DFT results

crystal; space group; theory; result
AsSe5F; #1; rVV10; volume 26 Å³ per atom
barium magnesium oxide (BaMgO2); #129; AM05; mean electron mass 0.52 electron masses
strontium niobium oxide (SrNbO3); #74; r2SCAN; energy of formation -3.1 eV per atom
intermetallic CaZnIn5; #123; PBEsol; "lowest optical phonon at the zone centre (negative if imaginary) 48.34 cm⁻¹; resistivity from phonons at 300 K (in the basal plane) 12.64 μΩ cm; resistivity from phonons at 300 K (along c) 16.90 μΩ cm; electron-phonon coupling constant λ 0.580; electrons' mean free path at 300 K 8.817 nm"